DFT results

At the SCAN level, Mg2AsI (11-20) (P3m1, trigonal) (8.2 Å slab) shows an electron affinity of 3.38 eV.